Crystal	Space group	Theory	Volume [Å3/atom]
hexagonal Nb2VOs3	P6_3/mmc, #194	r²SCAN	15.6
rhombohedral Lu2AuS2F3	R-3m, #166	HSE	19.5
tetragonal NaLiS	P4/nmm, #129	GGA-PBE	17.8
tetragonal ThPaBi	I4/mmm, #139	r²SCAN+rVV10	29.5